Computed values

With revTPSS, we obtain for CdMnSeTe (space group R3m) (remark: not the ground state) a maximum site-projected spin moment of 4.315 Bohr magnetons. With PBE+D3(BJ), we obtain for GaS (gallium(II) sulfide) (space group R-3m) ((0001) in-plane biaxial strain of +2.4%, no out-of-plane cell relaxation) a lowest zone-center optical phonon frequency (negative if imaginary) of 69.95 cm-1.